DFT results

Calculations on NiPtBi₃ in #11 (under uniaxial strain of -0.75% in the [001] direction) with r2SCAN+rVV10 yield an electronic density of states near the Fermi level (within about 0.2 eV) of 0.501 states/eV per atom.
With r²SCAN, we obtain for Mg₄LaIn₃ in #123 an electronic density of states near the Fermi level (within about 0.2 eV) of 0.364 states/eV per atom, a Hill shear modulus of 27.56 GPa, a modulus of elasticity (Hill average) of 69.13 GPa, an elastic stiffness coefficient c11 of 81.36 GPa, an elastic stiffness coefficient c12 of 27.66 GPa and an elastic stiffness coefficient c13 of 31.20 GPa.
Calculations on CaIn2 in P63/mmc with PBEsol+SOC yield an electronic density of states near the Fermi level (within about 0.2 eV) of 0.173 states/eV per atom.
With PBEsol+SOC, we obtain for VMnCoPt in #47 (remark: doubtful) an electronic density of states near the Fermi level (within about 0.2 eV) of 0.715 states/eV per atom, a largest on-site spin moment of 1.998 μ_B and a largest orbital moment magnitude on any atom of 0.064 μ_B.
With r²SCAN, we obtain for Ba₂SrGaO in #123 an electronic density of states near the Fermi level (within about 0.2 eV) of 0.688 states/eV per atom, a Hill shear modulus of 22.00 GPa, a modulus of elasticity (Hill average) of 55.18 GPa, an elastic stiffness coefficient c11 of 63.97 GPa, an elastic stiffness coefficient c12 of 14.32 GPa and an elastic stiffness coefficient c13 of 28.36 GPa.
With r2SCAN-L, we obtain for YNiGeSi in Cmcm an electronic density of states near the Fermi level (within about 0.2 eV) of 0.357 states/eV per atom.
With optB88-vdW, we obtain for ZrPtSe2Te2 in P-3m1 an electronic density of states near the Fermi level (within about 0.2 eV) of 0.305 states/eV per atom.
Calculations on MgCeRu2P2 in P-3m1 with r2SCAN+rVV10 yield an electronic density of states near the Fermi level (within about 0.2 eV) of 0.756 states/eV per atom.